Calculated properties

We ran r²SCAN on a free-standing 1.73 nm thick (100) film of Ir (Fm-3m) (9 atomic layers, 300 K, current along [011], by projection on atomic spheres) and found that its ballistic conductance projected onto layer 1 from the top, normalized to the total is 13.1 %, its ballistic conductance projected onto layer 2 from the top, normalized to the total is 11.2 %, its ballistic conductance projected onto layer 3 from the top, normalized to the total is 10.5 %, its ballistic conductance projected onto layer 4 from the top, normalized to the total is 10.5 % and its ballistic conductance projected onto layer 5 from the top, normalized to the total is 9.3 %.

When a free-standing 1.37 nm thick (111) film of Mo (Im-3m) (15 atomic layers, 300 K, current along [10-1], by projection on atomic spheres) is calculated with r²SCAN, the ballistic conductance projected onto layer 7 from the top, normalized to the total is 5.2 % and the ballistic conductance projected onto layer 8 from the top, normalized to the total is 6.8 %.

We ran r²SCAN on a free-standing 3.05 nm thick (001) film of TiAl (P4/mmm) (indices of the four-atom cell, 15 atomic layers, both faces Al-terminated, 300 K, current along [1-10], by projection on atomic spheres) and found that its layer-resolved ballistic conductance fraction (layer 1 from the top, Al plane) is 1.1 %, its layer-resolved ballistic conductance fraction (layer 2 from the top, Ti plane) is 10.1 %, its layer-resolved ballistic conductance fraction (layer 3 from the top, Al plane) is 0.7 %, its layer-resolved ballistic conductance fraction (layer 4 from the top, Ti plane) is 14.6 %, its layer-resolved ballistic conductance fraction (layer 5 from the top, Al plane) is 0.7 % and its layer-resolved ballistic conductance fraction (layer 6 from the top, Ti plane) is 14.6 %.

When a freestanding 1.07 nm thick membrane with (100) surface orientation, made of Cu (No. 225) (6 atomic layers, 300 K, current along [011], by projection on atomic spheres) is calculated with r²SCAN, the ballistic conductance projected onto layer 1 from the top, normalized to the total is 16.0 %, the ballistic conductance projected onto layer 2 from the top, normalized to the total is 16.7 % and the ballistic conductance projected onto layer 3 from the top, normalized to the total is 17.3 %.